Task: estimate the ωB97M-V/SMD//B3LYP-D4 result for the third intermediate in the aqueous cleavage of the Zr-O bond of Zr(OH)2F-OZr(OH)3 (a cluster model of ZrO2) by H2O2 (keeping its O-O bond) (3 further explicit waters, etchant at 1 mol/L, a path on which the metal first binds the new group; at this point: with the bond whole and a new group other than water on the metal).
Answer: Wiberg bond order (WBO) of the zirconium–oxygen bond to the leaving group 0.93, IAO partial charge of the central Zr 1.69 e and leaving O atom charge (IAO) -0.81 e